| compound | symmetry | case | functional | result |
|---|---|---|---|---|
| elemental silver | Fm3̄m | In-Ni complex formed by replacing two Ag atoms with one In and one Ni, separated by 2.76 Å, their lattice sites by 2.90 Å, 4 host atoms adjacent to both, 108-site supercell | r2SCAN meta-GGA | In magnetic moment 0.00 μ_B; Ni magnetic moment 0.00 μ_B |
| tantalum hemicarbide | P3̄m1 | vacancy-mediated migration of indium, replacing tantalum, with a tantalum-site vacancy as its partner | r2SCAN meta-GGA | μ(In) at the transition state 0 μ_B; relaxation volume at the saddle point 0.8 Å³; shortest In-C interatomic distance at the saddle point 2.39 angstrom; shortest In-Ta interatomic distance at the saddle point 2.85 angstrom |